{"compound": "MnFe4Al3", "space_group": "P4/mmm", "system": "-1% uniaxial strain along [001]", "method": "DFT-PBEsol", "remark": "doubtful: the run may have ended in a false, metastable or unconverged electronic or spin state", "magnetic moment [μB per atom]": 0.25}
{"compound": "CaTiCl6", "space_group": "R-3", "method": "DFT (LDA)", "elastic Debye temperature [K]": 275.7}
{"compound": "B13O2", "space_group": "R-3m", "method": "MACE-MPA-0 (machine-learned potential)", "remark": "doubtful: it relaxed to a cell whose proportions differ from the given one's by over 8%", "formation energy [eV per atom]": -0.34}
{"compound": "SrSb4O6Br2", "space_group": "I4/mmm", "system": "biaxial ε∥ = +1.5%, (001) plane", "method": "vdW-DF3-opt1", "volume [Å³ per atom]": 17.9}
{"compound": "Mg2Al", "space_group": "Pnma", "method": "LDA (VWN)", "density of states within about 0.4 eV of the Fermi level [states/eV per atom]": 0.395}
{"compound": "V4Mn", "space_group": "R-3m", "method": "DFT (r2SCAN)", "density of states within about 0.2 eV of the Fermi level [states/eV per atom]": 1.016}
{"compound": "GdTe2", "space_group": "P4/nmm", "method": "DFT-PBEsol", "volume [Å³ per atom]": 28.4}
{"compound": "Mn4VFeTi2N2", "space_group": "I4/mmm", "method": "DFT-PBEsol", "volume [Å³ per atom]": 10.7}
{"compound": "BiSb3Se6", "space_group": "C2/c", "method": "GAM", "remark": "doubtful: it includes the strain energy of another functional's geometry", "formation energy [eV per atom]": 0.20}
{"compound": "MgHfNbAg", "space_group": "P4mm", "method": "DFT-PBEsol", "formation energy [eV per atom]": 0.02}
{"compound": "La4Al3", "space_group": "R-3", "method": "DFT-PBEsol", "lowest optical phonon at the zone centre (negative if imaginary) [cm⁻¹]": -59.88}
{"compound": "Ti5Co6Cu", "space_group": "Immm", "method": "MACE-MPA-0 (machine-learned potential)", "bulk modulus [GPa]": 176}
{"compound": "Bi2RuAlO6", "space_group": "R-3", "system": "+1.5% biaxial strain in the (0001) plane, other dimensions held", "method": "HSEsol", "largest spin moment on one atom [μB]": 0.774}
{"compound": "WTiO4", "space_group": "I41md", "method": "DFT (LDA)", "remark": "doubtful: it includes the strain energy of another functional's geometry", "formation energy [eV per atom]": -2.87}
{"compound": "Mo4WAl", "space_group": "C2/m", "system": "+2% biaxial strain in the (001) plane, other dimensions held", "method": "EAM (force field)", "energy relative to the unstrained cell [meV/atom]": 19.11, "mean in-plane stress, positive in tension [GPa]": 9.192}
{"compound": "Ru2CoPt4Ti", "space_group": "P4/mmm", "method": "DFT-PBEsol", "remark": "not the ground state", "formation energy [eV per atom]": -0.33}
{"compound": "MnFe5PtCo", "space_group": "Amm2", "system": "at p = 7.5 GPa", "method": "DFT-PBEsol", "calculated band gap [eV]": 0.00}
{"compound": "ZnSn3O4", "space_group": "I4mm", "method": "r²SCAN+D3(BJ)", "density [g/cm³]": 6.029, "mean distance to the nearest neighbour [Å]": 2.075, "lattice constant a [Å]": 5.367, "lattice constant c [Å]": 9.285, "mean distance from the Zn site to its 4 nearest neighbours [Å]": 1.997}
{"compound": "Co3Pt2Cu", "space_group": "C2/m", "method": "SCAN+rVV10", "remark": "doubtful: it includes the strain energy of another functional's geometry", "formation energy [eV per atom]": -0.13}
{"compound": "Hf4VSSe9", "space_group": "P3m1", "method": "r²SCAN+D3(BJ)-ATM", "magnetic moment [μB per atom]": 0.07}
{"compound": "SiCl4", "space_group": "I-43m", "method": "DFT (LDA)", "calculated smallest direct gap [eV]": 6.185}
{"compound": "TeSe3O8", "space_group": "Pm", "system": "uniaxially strained by +1% along [010]", "method": "r²SCAN+D3(BJ)", "lattice constant a [Å]": 4.486, "lattice constant b [Å]": 5.179, "lattice constant c [Å]": 7.406, "density [g/cm³]": 4.753, "mean distance to the nearest neighbour [Å]": 1.721, "shortest distance from Se to its first shell of neighbours [Å]": 1.628}
{"compound": "Rb2I3BrF2", "space_group": "I4mm", "method": "DFT-PBEsol", "hole mass (harmonic mean over directions) [m_e]": 1.159, "elastic constant C11 [GPa]": 16.92, "elastic constant C12 [GPa]": 11.95, "elastic constant C13 [GPa]": 6.09, "elastic constant C33 [GPa]": 64.94}
{"compound": "In2STe2", "space_group": "P2/m", "method": "r²SCAN+D3(BJ)", "density of states within about 0.2 eV of the Fermi level [states/eV per atom]": 0.304}
{"compound": "CuAg3Zn2Si2S8", "space_group": "P1", "system": "uniaxially strained by +2% along [010]", "method": "MACE-MPA-0+D3(BJ) (machine-learned potential)", "energy relative to the unstrained cell [meV/atom]": 1.297, "uniaxial stress, positive in tension [GPa]": 1.066}
{"compound": "LiOsCl6", "space_group": "R-3", "method": "WC", "volume [Å³ per atom]": 21.6}
{"compound": "C4MnNO5", "space_group": "C2/c", "method": "r²SCANh", "calculated smallest direct gap [eV]": 3.371}
{"compound": "TaNb7", "space_group": "I4/mmm", "method": "DFT-PBEsol", "lowest optical phonon at the zone centre (negative if imaginary) [cm⁻¹]": 100.1}
{"compound": "SrNbPS2", "space_group": "P4/mmm", "method": "LAK", "volume [Å³ per atom]": 23.5}
{"compound": "In2Ga5PSb6", "space_group": "R3m", "system": "uniaxially strained by +1.2% along [0001]", "method": "DFT (r2SCAN)", "energy relative to the unstrained cell [meV/atom]": 1.243, "uniaxial stress, positive in tension [GPa]": 1.173}
{"compound": "YPd2Zn", "space_group": "R-3m", "method": "DFT-PBEsol", "volume [Å³ per atom]": 18.0}
{"compound": "ReFeCoGe", "space_group": "F-43m", "method": "DFT (LDA)", "volume [Å³ per atom]": 11.9}